Calculated properties

Within r2SCAN-L, Ba2TaSnO6 (space group P4/mmm) (at 4 GPa) is found to have a D(E) averaged from about 0.2 eV below to about 0.2 eV above EF of 0.142 states/eV per atom. CuMn2SnO6 (space group R3) was studied in mBEEF, where its D(E) averaged from about 0.2 eV below to about 0.2 eV above EF equals 0.724 states/eV per atom, its spin polarization around the Fermi energy equals -5.68 % and its maximum atom-resolved spin moment equals 3.904 μB. Within AM05, NaRhF6 (space group R-3) ((0001) biaxial strain, ε∥ = -2.4%, ε⊥ = 0) is found to have a D(E) averaged from about 0.2 eV below to about 0.2 eV above EF of 0.865 states/eV per atom, a spin polarization around the Fermi energy of -99.93 % and a maximum atom-resolved spin moment of 1.114 μB. Within N12, Ni6GeAs (space group P4/mmm) is found to have a D(E) averaged from about 0.2 eV below to about 0.2 eV above EF of 0.579 states/eV per atom.